Simulation summary

* Y<sub>2</sub>Mn<sub>3</sub>FeSi<sub>4</sub> (P-4m2): r2SCAN volume per atom 16.4 Å³/atom
* BaZnF<sub>4</sub> (Pnma): r2SCAN + SOC hole-band spin splitting 0.00 meV, coefficient α of the SOC-induced valence-band spin splitting 0.00 eV Å, spin-splitting energy ΔE (CB) 0.00 meV, spin-splitting coefficient α for conduction electrons 0.00 eV Å